[r2SCAN ΔSCF on r2SCAN+rVV10 geometries] hydroxylated α-Al2O3 (0001) facet with bridge-bonded OH at a surface concentration of 15.3/nm², Al atom (in C4H10AlO4; bonded to O and C, and to 3 O of the surface) of the adsorbed product of the step O-AlMe(OiPr)* + O3 → O-AlMe(OCMe2-OOOH)* (earlier: AlMe2(OiPr) monomer binds at O-H and loses Me as CH4), adsorbed at a surface density of 0.73 × 10¹⁴ per cm² (remark: its lab check passed, but had no case like this; its calibration, in a metal, may not carry over; the product may have lower forms): Al 2p3/2 core ionization energy (relative to the vacuum level of the surface with no adsorbate, calibrated using one experimental peak) = 77.64 eV